Computed values

Formula & Case & Functional & Formation energy of the defect with the Fermi level at mid-gap, under growth conditions that favour it [eV] \\
\hline
spinel CdSc₂Se₄ & Hᵢ & the study of a defect (r²SCAN+rVV10, against HSE06's band edges) & 1.43 \\